r2SCAN+rVV10 predicts that the band of the bend of OH bonded to Si (the 3rd highest in wavenumber of 3 such; 3 modes per cell) at the reacting site after the step O-H* + Si(nPr)(OMe)3 → O-Si(nPr)(OMe)2* + MeOH on low-cristobalite SiO2(101) (single-silanol coverage: 4.9 nm⁻²) (simulation cell of 1.6 nm²) (remark: such values missed their lab check in r2SCAN+rVV10; the product may have lower forms) has a ν̃_harm of the band's lowest-wavenumber component of 901 cm⁻¹, an ω_harm (highest mode of the band) of 935 cm⁻¹, a harmonic vibrational wavenumber for light polarised along the surface normal of 935 cm⁻¹ and an IR frequency in the harmonic approximation, with the E-field along the surface of 910 cm⁻¹. r2SCAN+rVV10 gives the band of the bend of SiH bonded to Ge and two Si (2 modes per cell) at the reacting site after the step SiH2Cl2(g) → SiH2Cl* + Cl* (at two bonded surface atoms (bare Ge and bare Ge)) on Si(110) surface with all other sites capped by H (simulation cell of 1.3 nm²) (remark: the product may have lower forms) a ν̃_harm of the band's lowest-wavenumber component of 620 cm⁻¹ and an ω_harm (highest mode of the band) of 634 cm⁻¹. r2SCAN+rVV10 gives the band of the antisymmetric deformation of GeH3 bonded to Ge (2 modes per cell) at the reacting site before the step GeH3* → GeH* + H2(g) (at two bonded surface atoms (Ge-GeH3 and Ge-H)) on Ge(110) surface with all other sites capped by H (simulation cell of 1.4 nm²) a ν̃_harm of the band's lowest-wavenumber component of 873 cm⁻¹ and an ω_harm (highest mode of the band) of 879 cm⁻¹. r2SCAN+rVV10 gives the band of the O-H stretch of hydrogen-bonded OH bonded to two Al and Hf (2 modes per cell) at the reacting site before the step O-H* + O-HfCl3* → (O)2HfCl2* + HCl (earlier: HfCl4 binds at O-H and loses Cl as HCl) on OH-terminated α-Al2O3(0001) with 15.3 bridging OH nm⁻² (simulation cell of 1.4 nm²) (remark: such values missed their lab check in r2SCAN+rVV10) a ν̃_harm of the band's lowest-wavenumber component of 3372 cm⁻¹ and an ω_harm (highest mode of the band) of 3402 cm⁻¹.